Simulation summary

non-crystalline SiO₂ with 4.1 surface OH groups per square nanometer, reaction O-[C10H23Si]* + HfCl4 → O-HfCl3* + [C10H23Si]Cl at a full inhibitor layer of (dimethylamino)dimethyl(octyl)silane (bound by SiMe2(nOct)(NMe2) + H* → SiC10H23* + C2H7N; 2.8 per nm²), less one molecule per cell,, 1.45 nm² surface unit cell; optB88-vdW//r²SCAN+rVV10 (remark: not checked against measurements; one patch of a glass that a learned potential made; the reference layer relaxed to a lower form; the slab has a lower form); energy of the adsorbed products relative to the separated reactants -0.11 eV
Ru(0001) (clean surface), reaction HfCl4 → HfCl3* + Cl* at a full inhibitor layer of butyltrihydroxysilane (bound by Si(nBu)(OH)3 → SiC4H11O3* + ½ H2; 5.1 per nm²), in-plane cell area 1.57 nm², pressure of the gas 10 Pa; transition-state theory on r²SCAN+rVV10 (remark: not checked against measurements; from a constrained structure, not a true saddle; the inhibitors move aside, over an unknown barrier; the top may be a constrained point on the way into the layer; the top of the way in, as none of the reaction's own was located; with estimated vibrations); Arrhenius E_a of the reaction from the adsorbed state at 250 °C 0.56 eV; log10 of the forward prefactor in s⁻¹ at 250 °C, with the adsorbed state as the initial state 12.4; log10[k(250 °C)/s⁻¹] for the adsorbed precursor state reacting 7.0; log10(k_−1/s⁻¹) for the reverse step at 250 °C 3.9; log10 of the forward rate per site in s⁻¹ at 250 °C, ignoring the reverse reaction -3.0
native-oxide model for ruthenium consisting of a disordered RuO₂ layer on Ru(0001) with 3.8 OH per square nanometre, reaction Ru(EtCp)2 → C14H17Ru* + H* (by C-H scission, and then H2O leaves to the gas; Ru(EtCp)2 = bis(ethylcyclopentadienyl)ruthenium) at a full inhibitor layer of pyridine (bound by pyridine → pyridine*; 1.9 per nm²), less one molecule per cell,, 1.57 nm² surface unit cell; r²SCAN+rVV10 (remark: not checked against measurements; one patch of a glass that a learned potential made); energy of the adsorbed products relative to the separated reactants -0.96 eV; E(separated products) − E(separated reactants) 0.17 eV
wurtzite CoO(0001) with 5.7 bridging OH per nm² (a model of cobalt's native oxide), reaction O-H* + Ru(EtCp)2 → O-Ru(EtCp)* + EtCpH (Ru(EtCp)2 = bis(ethylcyclopentadienyl)ruthenium) at a full inhibitor layer of butylphosphonic acid (bound by BuPO3H2 → PC4H10O3* + H*; 2.8 per nm²), 1.40 nm² cell; r²SCAN+rVV10 (remark: an unconfirmed saddle); TS bond length of the reacting H–C pair 1.51 Å; TS bond length of the reacting Ru–O pair 2.18 Å; TS bond length of the reacting O–H pair 1.17 Å; minimum reacting Ru-C separation at the transition state among 5 2.31 Å; longest of 5 reacting Ru–C distances in the TS geometry 3.61 Å
clean TiN(100), reaction Ru(EtCp)(NC4H4) → Ru(EtCp)* + NC4H4* (Ru(EtCp)(NC4H4) = (ethylcyclopentadienyl)(pyrrolyl)ruthenium), 1.16 nm² surface unit cell; rev-vdW-DF2//r²SCAN+rVV10 (remark: r2SCAN+rVV10 missed its lab check on barriers; a higher saddle may lie on the way; an approximate top, which may be no true saddle); ΔE_TS (vs. separated reactants) -0.28 eV
bare W(110), MoO2Cl2 adsorbed on a full inhibitor layer of butanethiol (bound by BuSH → C4H9S* + ½ H2; 6.1 per nm²), less one molecule per cell,, 1.48 nm² cell; optB88-vdW//r²SCAN+rVV10 (remark: not checked against measurements; it binds more strongly between the inhibitors; the adsorbed precursor is ionized, so this holds only at about one per cell; the reference layer relaxed to a lower form); ΔE_ads for the molecularly adsorbed state (negative = stable) -1.07 eV
amorphous HfO₂ surface with 6.7 OH groups per nm² after bis(tert-butylimido)bis(dimethylamido)molybdenum reacts with O-H* to form O-Mo(NtBu)2(NMe2)* and release dimethylamine, reaction Mo(NtBu)2(NMe2)* + H2 → MoH(NtBu)2* + HNMe2, 2.39 nm² surface unit cell; ωB97M-V//r²SCAN+rVV10 (remark: not checked against measurements; one patch of a glass that a learned potential made); ΔE_TS (vs. separated reactants) 1.31 eV; energy of the adsorbed products relative to the separated reactants -0.30 eV; E(separated products) − E(separated reactants) 0.66 eV; energy cost of desorbing the volatile by-product 0.95 eV
bare Cu(111), HfCl4 adsorbed on a full inhibitor layer of butylsilane (bound by SiH3(nBu) → SiC4H11* + ½ H2; 6.1 per nm²), less one molecule per cell,, 1.48 nm² cell, gas at 10 Pa; transition-state theory on optB88-vdW//r²SCAN+rVV10 (remark: not checked against measurements; with estimated vibrations); base-10 logarithm of the equilibrium fractional coverage of the intact adsorbate at 250 °C, without reactions -7.2
4H-SiC(0001) slab with every top-layer silicon atom terminated by one hydrogen atom, reaction Si-H* + Hf(MeCp)2Me(OMe) → Si-Me* + HfH(MeCp)2(OMe) (Hf(MeCp)2Me(OMe) = methoxo(methyl)bis(methylcyclopentadienyl)hafnium), 0.98 nm² surface unit cell; r²SCAN+rVV10 (remark: on the hexagonally stacked one of this polytype's two terraces); Si–C separation at the saddle point for the bond that forms 2.12 Å; Hf–H separation at the saddle point for the bond that forms 2.51 Å; d_TS(Si–H) of the bond cleaved in the reaction 1.64 Å; lower bound on the magnitude of the imaginary vibrational frequency at the transition state 66 cm⁻¹
amorphous Al₂O₃ carrying chemisorbed O-Co(C₅H₅)* (from CoCp2 + O-H*, CpH eliminated), 7.2 OH per nm², reaction Co(C5H5)* + H2 → CoH* + CpH, 1.11 nm² surface unit cell; r²SCAN+rVV10 (remark: not checked against measurements; a spin crossing wasn't calculated; its electronic state is in doubt; one patch of a glass that a learned potential made; the precursor's own reaction is doubtful; the reference surface isn't in its lowest form; the reference surface relaxed to a lower form; the slab has a lower form; the surface rearranged as it relaxed); ΔE_TS (vs. separated reactants) 0.62 eV
model native oxide of Mo: a-MoO₃, 4.1 OH nm⁻², reaction [C2H5O]* + MoO2Cl2 → Cl* + [C2H5O]MoO2Cl at a full inhibitor layer of ethanol (bound by EtOH + OH* → C2H5O* + H2O; 3.4 per nm²), less one molecule per cell,, in-plane cell area 1.46 nm², pressure of the gas 10 Pa; transition-state theory on optB88-vdW//r²SCAN+rVV10 (remark: not checked against measurements; in the adsorbed product the ligand only bridges to the surface; one patch of a glass that a learned potential made; with estimated vibrations); Arrhenius activation energy for product desorption into the gas phase at 400 °C 0.95 eV; log10 of the first-order rate constant for desorption of the gaseous product in s⁻¹ at 400 °C 12.2
amorphous TiO₂ surface with an OH density of 4.1 nm⁻² and chemisorbed O-Mo(PhEt)(PhEt·H)* formed when Mo(PhEt)2 reacts at O-H* with H transferred to one ethylbenzene ligand, reaction Mo(PhEt)(PhEt·H)* + H2 → MoH(PhEt)(PhEt·H)* + H* (with that H on an atom that held the fragment), 1.46 nm² surface unit cell; r²SCAN+rVV10 (remark: not checked against measurements; a product has no bond to the surface, and might desorb; one patch of a glass that a learned potential made; other bonds change too; the precursor's own reaction is doubtful); energy of the adsorbed products relative to the separated reactants 0.04 eV
clean (001) surface of C54-TiSi₂, reaction C4H7O* → C3H7* + CO* at a full inhibitor layer of butanal (bound by butanal → C4H7O* + H*; 3.8 per nm²), 1.57 nm² surface unit cell; transition-state theory on r²SCAN+rVV10 (remark: this method missed its lab check on layers' densities and losses; the product can fall back, so it assumes a further step that takes 1 s; the products may lie far above their lowest places; the slab has a lower form; with estimated vibrations); common logarithm of the net per-site reaction rate in s⁻¹ at 150 °C, competition from other reactions ignored -14.4; common logarithm of the net per-site reaction rate in s⁻¹ at 250 °C, competition from other reactions ignored -11.6; common logarithm of the net per-site reaction rate in s⁻¹ at 350 °C, competition from other reactions ignored -9.7; common logarithm of the net per-site reaction rate in s⁻¹ at 450 °C, competition from other reactions ignored -8.4
Si(100)-2×1 fully covered by H–Si–Si–OH dimers with the same orientation along the row, methoxo(methyl)bis(methylcyclopentadienyl)hafnium adsorbed, in-plane cell area 1.18 nm², pressure of the gas 10 Pa; transition-state theory on rev-vdW-DF2//r²SCAN+rVV10 (remark: not checked against measurements); base-10 logarithm of the equilibrium fractional coverage of the intact adsorbate at 250 °C, without reactions -7.8
amorphous Si₃N₄ with 4.3×10¹⁴ cm⁻² NH₂ and 4.3×10¹⁴ cm⁻² NH, reaction [C8H17O3P]H* + HfCl4 → [C8H17O3P]HfCl3* + HCl at a full inhibitor layer of octylphosphonic acid (bound by OctPO3H2 + NH2* → PC8H18O3* + NH3; 4.3 per nm²), less one molecule per cell,, in-plane cell area 1.16 nm², pressure of the gas 10 Pa; transition-state theory on r²SCAN+rVV10 (remark: not checked against measurements; from a constrained structure, not a true saddle; its edge-sharing tetrahedra may be unusually reactive; one patch of a glass that a learned potential made; the reference layer relaxed to a lower form; the slab has a lower form; the top may be a constrained point on the way into the layer; with estimated vibrations); Arrhenius E_a of the reaction from the adsorbed state at 250 °C 0.23 eV; log10 of the forward prefactor in s⁻¹ at 250 °C, with the adsorbed state as the initial state 12.1; log10[k(250 °C)/s⁻¹] for the adsorbed precursor state reacting 9.8; log10 of the reaction probability per impingement at T = 250 °C -4.2